Computed values

Nb6RuZn (I4/mmm) | r2SCAN | ω_p 4.32 eV | r.m.s. Fermi speed 4.19 ×10⁵ m/s | ρ_0 × λ 11.8 ×10⁻¹⁶ Ω m² | minimum plasma frequency 2.89 eV | largest principal value of ω_p 4.88 eV | ρλ along the most favorable axis 9.21 ×10⁻¹⁶ Ω m²
Ag6NiF12 (R-3) | r²SCAN+U | ω_p 0.84 eV | r.m.s. Fermi speed 1.04 ×10⁵ m/s | ρ_0 × λ 77.6 ×10⁻¹⁶ Ω m² | minimum plasma frequency 0.71 eV | largest principal value of ω_p 1.06 eV | ρλ along the most favorable axis 50.6 ×10⁻¹⁶ Ω m²
MnPd8Au2 (C2/m) | r2SCAN | ω_p 4.63 eV | r.m.s. Fermi speed 4.14 ×10⁵ m/s | ρ_0 × λ 12.7 ×10⁻¹⁶ Ω m² | minimum plasma frequency 4.39 eV | largest principal value of ω_p 4.97 eV | ρλ along the most favorable axis 11.8 ×10⁻¹⁶ Ω m²
Ba4CaMg (P4/mmm) | r2SCAN | ω_p 1.69 eV | r.m.s. Fermi speed 2.53 ×10⁵ m/s | ρ_0 × λ 45.8 ×10⁻¹⁶ Ω m² | minimum plasma frequency 1.07 eV | largest principal value of ω_p 1.92 eV | ρλ along the most favorable axis 36.2 ×10⁻¹⁶ Ω m²
LaScTaIr2 (I-4m2) | r2SCAN | ω_p 2.98 eV | r.m.s. Fermi speed 3.25 ×10⁵ m/s | ρ_0 × λ 18.7 ×10⁻¹⁶ Ω m² | minimum plasma frequency 2.50 eV | largest principal value of ω_p 3.19 eV | ρλ along the most favorable axis 16.6 ×10⁻¹⁶ Ω m²
Cs3Sn4Cl12 (Im-3m) | r²SCAN+rVV10 | ω_p 2.17 eV | r.m.s. Fermi speed 7.13 ×10⁵ m/s | ρ_0 × λ 76.6 ×10⁻¹⁶ Ω m²
La6BiSb5 (C2/m) | r²SCAN+rVV10 | ω_p 0.99 eV | r.m.s. Fermi speed 4.17 ×10⁵ m/s | ρ_0 × λ 219 ×10⁻¹⁶ Ω m²
NiPd6Ag2 (Fmmm) | r2SCAN | ω_p 5.55 eV | r.m.s. Fermi speed 5.61 ×10⁵ m/s | ρ_0 × λ 10.4 ×10⁻¹⁶ Ω m² | minimum plasma frequency 5.07 eV | largest principal value of ω_p 5.85 eV | ρλ along the most favorable axis 9.35 ×10⁻¹⁶ Ω m²
Mg2GaSn2 (Cmc21) | r2SCAN | ω_p 5.07 eV | r.m.s. Fermi speed 7.82 ×10⁵ m/s | ρ_0 × λ 16.4 ×10⁻¹⁶ Ω m² | minimum plasma frequency 3.72 eV | largest principal value of ω_p 5.96 eV | ρλ along the most favorable axis 13.9 ×10⁻¹⁶ Ω m²
Co3AuSi6 (R-3m) | r2SCAN | ω_p 5.31 eV | r.m.s. Fermi speed 6.10 ×10⁵ m/s | ρ_0 × λ 11.2 ×10⁻¹⁶ Ω m² | minimum plasma frequency 2.50 eV | largest principal value of ω_p 6.25 eV | ρλ along the most favorable axis 8.05 ×10⁻¹⁶ Ω m²
La2NiIr4Si3 (P-4m2) | r2SCAN | ω_p 2.48 eV | r.m.s. Fermi speed 2.84 ×10⁵ m/s | ρ_0 × λ 25.0 ×10⁻¹⁶ Ω m² | minimum plasma frequency 0.96 eV | largest principal value of ω_p 2.95 eV | ρλ along the most favorable axis 17.8 ×10⁻¹⁶ Ω m²
BaNi3P3 (Pm-3n) | r2SCAN | ω_p 3.92 eV | r.m.s. Fermi speed 3.92 ×10⁵ m/s | ρ_0 × λ 14.1 ×10⁻¹⁶ Ω m²
TlFe2SnO6 (P1) | r²SCAN+U | ω_p 0.49 eV | r.m.s. Fermi speed 1.67 ×10⁵ m/s | ρ_0 × λ 600 ×10⁻¹⁶ Ω m² | minimum plasma frequency 0.46 eV | largest principal value of ω_p 0.52 eV | ρλ along the most favorable axis 477 ×10⁻¹⁶ Ω m²
Sr2In2Bi2P (C2/m) | r²SCAN+rVV10 | ω_p 4.37 eV | r.m.s. Fermi speed 9.08 ×10⁵ m/s | ρ_0 × λ 24.6 ×10⁻¹⁶ Ω m² | minimum plasma frequency 1.10 eV | largest principal value of ω_p 5.49 eV | ρλ along the most favorable axis 16.0 ×10⁻¹⁶ Ω m²
SnTe3 (Cmcm) | r²SCAN+rVV10 | ω_p 5.52 eV | r.m.s. Fermi speed 7.78 ×10⁵ m/s | ρ_0 × λ 15.4 ×10⁻¹⁶ Ω m² | minimum plasma frequency 2.16 eV | largest principal value of ω_p 6.59 eV | ρλ along the most favorable axis 11.5 ×10⁻¹⁶ Ω m²
La2ZrPt3Si4 (P-4m2) | r2SCAN | ω_p 3.11 eV | r.m.s. Fermi speed 4.29 ×10⁵ m/s | ρ_0 × λ 24.7 ×10⁻¹⁶ Ω m² | minimum plasma frequency 1.21 eV | largest principal value of ω_p 3.71 eV | ρλ along the most favorable axis 17.7 ×10⁻¹⁶ Ω m²
BaSrCuGe3 (Fmmm) | r2SCAN | ω_p 1.24 eV | r.m.s. Fermi speed 2.87 ×10⁵ m/s | ρ_0 × λ 102 ×10⁻¹⁶ Ω m² | minimum plasma frequency 0.93 eV | largest principal value of ω_p 1.63 eV | ρλ along the most favorable axis 59.7 ×10⁻¹⁶ Ω m²
La4Mg3Ga (P4/mmm) | r2SCAN | ω_p 2.38 eV | r.m.s. Fermi speed 2.51 ×10⁵ m/s | ρ_0 × λ 25.5 ×10⁻¹⁶ Ω m² | minimum plasma frequency 1.79 eV | largest principal value of ω_p 2.63 eV | ρλ along the most favorable axis 22.0 ×10⁻¹⁶ Ω m²
Mg6AuZn (I4/mmm) | r2SCAN | ω_p 7.29 eV | r.m.s. Fermi speed 11.1 ×10⁵ m/s | ρ_0 × λ 10.8 ×10⁻¹⁶ Ω m² | minimum plasma frequency 7.07 eV | largest principal value of ω_p 7.40 eV | ρλ along the most favorable axis 10.6 ×10⁻¹⁶ Ω m²
Zr2Ni4GaSb (P-3m1) | r2SCAN | ω_p 3.57 eV | r.m.s. Fermi speed 3.69 ×10⁵ m/s | ρ_0 × λ 15.6 ×10⁻¹⁶ Ω m² | minimum plasma frequency 1.82 eV | largest principal value of ω_p 4.18 eV | ρλ along the most favorable axis 12.1 ×10⁻¹⁶ Ω m²
Rh2In2Sn (P4/mbm) | r2SCAN | ω_p 4.64 eV | r.m.s. Fermi speed 6.16 ×10⁵ m/s | ρ_0 × λ 14.9 ×10⁻¹⁶ Ω m² | minimum plasma frequency 4.53 eV | largest principal value of ω_p 4.87 eV | ρλ along the most favorable axis 14.0 ×10⁻¹⁶ Ω m²
YVFe4 (F-43m) | r2SCAN | ω_p 3.51 eV | r.m.s. Fermi speed 3.13 ×10⁵ m/s | ρ_0 × λ 14.5 ×10⁻¹⁶ Ω m² | spin polarisation of the current 29 %
Cu2Au4Zn3 (C2/m) | r2SCAN | ω_p 7.61 eV | r.m.s. Fermi speed 11.0 ×10⁵ m/s | ρ_0 × λ 9.97 ×10⁻¹⁶ Ω m² | minimum plasma frequency 6.89 eV | largest principal value of ω_p 8.46 eV | ρλ along the most favorable axis 8.19 ×10⁻¹⁶ Ω m²
Sr2In2Ga (C2/m) | r2SCAN | ω_p 2.68 eV | r.m.s. Fermi speed 4.94 ×10⁵ m/s | ρ_0 × λ 35.1 ×10⁻¹⁶ Ω m² | minimum plasma frequency 1.77 eV | largest principal value of ω_p 3.64 eV | ρλ along the most favorable axis 18.9 ×10⁻¹⁶ Ω m²